DFT results

Formula  Space group  System  Functional  Remark  Result
low quartz (SiO2)  -  C atom occupying a Si lattice site paired with a Hf atom occupying a Si lattice site (C_Si–Hf_Si), charge +1, spin 1/2, about C1 symmetry, nucleus: Si with 4 O at 1.59 to 1.68 Å, 1.68 Å from the atom with the most spin  HSE  the isotropic part lacks core polarization  ²⁹Si principal hyperfine coupling constant (smallest in magnitude) 35.8 MHz; middle principal silicon-29 HFC value by magnitude 38.3 MHz; largest-magnitude principal value of the ²⁹Si hyperfine tensor 38.9 MHz
H2_ads → 2 H_ads on Rh(111) (CHC precoverage = 4.0 nm⁻²)  -  1.01 nm² cell  rev-vdW-DF2  not checked against measurements; the surface itself rearranges; an adsorbed state may be short-lived  ΔE of reaction with adsorbates at infinite separation -0.79 eV
TiN(001)/monoclinic HfO2(010)/TiN(001) capacitor  -  N atom (bonded to 5 Ti at 2.01 to 2.11 Å; 2.2 Å from the defect's centre; 2.0 Å into the electrode from the electrode's outer plane) at a Ti vacancy (4.2 Å into the electrode from the electrode's outer plane) in a stack  r²SCAN ΔSCF  atoms' shifts narrowly missed their lab check; one small model of the interface; the stack has a lower, rebuilt form  N 1s binding energy shift with respect to the same atom without the defect -0.60 eV
2H-MoSe2  P63/mmc  Fe on Mo's site, with the pure elements as reservoirs  HSE  a hybrid suits this metal reservoir poorly; not checked against measurements  formation energy with the Fermi level at midgap 3.06 eV; favoured charge state with the Fermi energy at the middle of the band gap 0.00 e; charge-state 0 formation energy (E_F at the VB maximum) 3.06 eV; charge-state -1 formation energy (E_F at the VB maximum) 3.84 eV; charge-state -2 formation energy (E_F at the VB maximum) 4.79 eV; charge-state -4 formation energy (E_F at the VB maximum) 7.28 eV
product complex of the gas-phase ligand exchange Cu(acac)2 + Si2H6 → CuH(acac) + CH3C(O)CHC(CH3)OSiH2SiH3  -  doublet; acac: acetylacetonate  r²SCAN-D4//ωB97X-D3(BJ)  not checked against measurements  H(298 K) − ΣH(free reactants, 298 K) 65.6 kJ mol⁻¹
bare wurtzite ZnO(10-10)  -  ordered monolayer of the thiol C6H5F9S (R-SH → RS* + H*, R = 1H,1H,2H,2H-perfluorohexyl, H* on a surface anion)  BEEF-vdW on rev-vdW-DF2 geometries  this kind of calculation missed its lab check  most stable coverage by energy per molecule (among 1.99, 2.39 and 2.98) 1.99 molecules/nm²
monoclinic HfO2  P21/c  Si on Hf's site next to a vacancy of O, on the O site with 3 Hf neighbours at a mean 2.08 Å, net spin 1 μB at charge +1 and 0 μB at charge 0, in a metastable form at charge 0  DD-r²SCAN  one charge is never the lowest (negative U); such barriers missed their lab check, and real ones can be far lower  classical electron capture barrier at charge +1 from the configuration coordinate diagram 0.04 eV; Marcus barrier for electron capture in charge state +1 0.00 eV
GaP (F-43m) with O on 3.12% of the P sites (7.7×10²⁰ cm⁻³)  -  periodic array of neutral dopants, at the undoped r2SCAN lattice, no spin-orbit coupling  TASK on r²SCAN geometries  not checked against measurements  magnetic moment per impurity atom 0.85 μB; on-site magnetic moment of oxygen -0.02 μB; magnetic moment on the atoms neighboring O 0.27 μB
hexagonal La2O3  -  Si atom occupying a La lattice site paired with the H interstitial (Si_La–H_i), charge 0, atom: O with 5 La at 2.40 to 2.83 Å, 3.7 Å from the defect  PBEsol ΔSCF on r²SCAN geometries  such values missed their lab check  ΔE_B(O 1s) relative to the same site in the perfect lattice -0.26 eV; O 1s core-level binding energy shift relative to the average over O sites in the perfect crystal -0.52 eV
3C-SiC(001)-2×1, otherwise covered with H  -  reaction C2H4(g) → C2H4* (addition to dangling bonds; one C atom bonds to the bare site) at a bare Si atom, a neighbouring Si bears H, 1.52 nm² cell  ωB97M-V//r²SCAN+rVV10  r2SCAN+rVV10 missed its lab check on barriers  surface reaction barrier from the adsorbed reactant, E_act 0.11 eV; apparent barrier referenced to separated reactants -0.14 eV; reverse barrier 0.75 eV; overall activation energy, largest rise from any state to a later one 0.11 eV
2H-WSe2  -  Cl atom occupying a Se lattice site (Cl_Se), net spin 0 μB at charge +1 and 1 μB at charge 0  DD-r²SCAN  such values missed their lab check  E_opt (vertical), electron photoionization to the conduction band from charge 0 0.59 eV; vertical transition energy for radiative hole capture, initial charge state 0 0.86 eV
a Si vacancy near the interface of pseudomorphic Si on Si0.75Ge0.25(001)  -  2.1 Å into the Si0.75Ge0.25 from interface 1, at a site bonded to 4 Si  HSE  one site in one model  net magnetic moment (spin only) in charge state -1 1 μB; closest Si–Si distance across the vacancy at charge -1 2.77 Å; highest Hirshfeld atomic spin density, on Si, q = -1 0.27 μB
N_O in amorphous Ga-Zn oxide (Ga:Zn = 2:1)  -  at an O site originally bonded to Ga at 1.83 Å, Ga at 1.84 Å, Zn at 2.02 Å, Fermi level at the conduction band minimum, against ½N2 and ½O2  HSE06 (relaxed in HSE06)  a learned potential made the glass; not checked against measurements, and a related check on crystals missed; one site in one model  formation energy in charge state +1 6.53 eV; formation energy in charge state 0 4.57 eV; formation energy in charge state -1 3.81 eV
Ti_Si at the coincidence interface of tetragonal WSi2(110) with 3C-SiC(111) terminated by Si  -  one solute atom per 0.71 nm², matched at 4:9 surface cells, rotated by 0.2°, SiC strained by -1.7% and -2.5%  r²SCAN  not checked against measurements; an idealized interface, with no sites tried inside the SiC; includes a transfer of charge that parted faces wouldn't have  ΔE_seg (substitutional site in bulk WSi2 → SiC fracture surface, < 0 if bound) 0.08 eV
amorphous InZnO_x (In/Zn = 1/3)  -  O atom (bonded to 1 In and 3 Zn; 3.84 Å from the defect) (the lower in coupling of 2 such) at an O vacancy (charge +2; the missing O was bonded to 4 Zn; nearest metals Zn at 2.2 Å, Zn at 2.4 Å, Zn at 2.5 Å, Zn at 2.8 Å and Zn at 3.5 Å)  LAK on r²SCAN geometries  such values missed their lab check; a learned potential made the glass  NQCC C_Q for ¹⁷O -2.33 MHz
8-formula-unit BaTiO3 perovskite supercell with 1 Mg substituted for Ti and 2 La for Ba  -  lowest arrangement found, stress-free, space group Cm  GGA-PBEsol  not checked against measurements  lowest Γ-point optical phonon frequency (40-atom cell, no LO-TO splitting) 51 cm-1; frequency of the hardest optical Γ mode in the 40-atom cell with no LO-TO correction 783 cm-1
ordered Hf0.5Zr0.5O2  Pc, #7  Si atom occupying a Hf lattice site paired with an O vacancy (Si_Hf–V_O), on the O site with 2 Hf + 1 Zr neighbours at a mean 2.11 Å, net spin 1 μB at charge +1 and 0 μB at charge 0, in a metastable form at charge +1  r²SCAN  it has rearranged away from the named sites; one charge is never the lowest (negative U); such values missed their lab check  emission linewidth at 0 K for electron capture by the +1 charge state 0.54 eV
P replacing Ru at the Σ7 (321) symmetric tilt boundary about [-111] in CsCl-type RuAl  -  most stable site, one solute atom per 1.00 nm²  r²SCAN  -  shortest P-Ru distance from the solute 2.48 Å; shortest P-Al distance from the solute 2.51 Å; atoms-in-molecules (AIM) charge of the P solute atom -1.31 e; Voronoi cell volume of the P solute 13.3 Å³
perovskite (BaZrO3)_8 cell with Zr occupying 1 of the Ba positions and 1 more left vacant  -  lowest arrangement found, stress-free, space group Pmm2, pseudocubic axes a ≤ b ≤ c, single domain at 0 K and fixed strain  r²SCAN+rVV10 with PBEsol's Born charges and ε∞  not checked against measurements; the cell is polar, so this may be a frozen ferroelectric's response  ε_r along b between E = −1 and +1 MV/cm 35.4; electric-field-induced polarisation in the b direction under 1 MV/cm 3.05 μC/cm²; stored energy density U under an electric field of 1 MV/cm along b 1.52 J/cm³
C vacancy near the interface of a SiO2 layer on 4H-SiC(1-100)  -  2.0 Å into the 4H-SiC from interface 1, at a site bonded to 4 Si  TASK  one site in one model; a metastable level in HSE06; the same calculation in HSE06 missed its lab check  defect level (0/-1) above E_V of 4H-SiC 2.74 eV; defect level (-1/-2) above E_V of 4H-SiC 2.58 eV
α-Al2O3(1-102) covered by 8.2 terminal F and 8.2 bridging F atoms per nm²  -  etch step *AlF + *O + HF(g) + HF(g) → *AlF-F + *O-H + HF(g), where F is shared with Al (HF splitting its H-F bond over AlF and O, with a second HF as the proton's relay), at a site with one Al that starts bonded to O at 1.83, O at 1.85, O at 1.88, O at 1.94, O at 2.00 and F at 1.93 Å, 1.22 nm² cell  HSE06-D3(BJ)//r²SCAN+rVV10  not checked against measurements; other bonds change too; the product isn't quite the equation's; the surface is metastable, as it has a lower form  ΔE (separated reactants → separated products) -0.93 eV; E(adsorbed products) − E(separated reactants) -1.82 eV; desorption energy of the gas-phase product 0.89 eV
InGaZnO4 (amorphous)  -  reaction Zn-O + HBr → Zn-Br + H-O of one molecule with one Zn-O bond, at one 2.05 Å bond picked for a low transition state, with the attacked Zn bonded to 4 O, and the leaving O to 2 Ga and 2 Zn at angles of 99°, 113° and 126° to the bond  PBE0-D3(BJ) on r²SCAN+rVV10 geometries  the same calculation in r2SCAN+rVV10 missed its lab check on reaction energies; a learned potential made the glass; other bonds change too; the search is unsure in glasses with a metal; the molecule falls apart with no barrier  energy change on reaction, starting from the free gas and the gas-free glass (negative when favoured) -0.24 eV
surface reaction SiH2I2* → SiH2I* + I* on CsCl-type RuSi (110), Ru/Si-terminated, carrying 5.1 I per nm² beforehand  -  0.97 nm² cell  harmonic transition-state theory on RPBE//rev-vdW-DF2  the barrier may be too low, as DFT didn't follow the whole path; the reactant is unbound in this method, so this means little  log10(k_1/s⁻¹), forward step, T = 200 °C 1.0; log10(k_1/s⁻¹), forward step, T = 300 °C 3.0; log10(k_1/s⁻¹), forward step, T = 400 °C 4.4
zinc blende GaSb  F-43m, #216  Li interstitial (Li_i), in the growth that favours it most, with chemical potentials relative to the elements of -0.85 eV for Li  r²SCAN+rVV10 with HSE06 band edges + a hydrogenic model with r²SCAN's band mass  an unsure finite-size correction; a lower state may be missing; not checked against measurements  charge-state 0 formation energy (E_F at the VB maximum) 0.87 eV